formula; space group; functional; result
Mg5TeSe3S; P2_1; r2SCAN; "shear modulus G 17 GPa; elastic modulus (E) 46 GPa"
alluaudite-type NaCdIn2(PO4)3; -; r2SCAN+rVV10; bulk elastic modulus 93 GPa